compound	symmetry	case	method	¹⁷O NQCC [MHz]	spin-up minus spin-down electron count in the atom's Voronoi cell [electrons]
monoclinic InGaZnO4 (IGZO)	P2/m	vanadium replacing Ga, Ga and Zn ordered in rows, charge +1, spin 1/2, about Cs symmetry, nucleus: O with 1 V at 1.92 Å and 3 In at 2.21 to 2.29 Å, 1.92 Å from the atom with the most spin	r2SCAN on HSE06 geometries	-0.94	0.022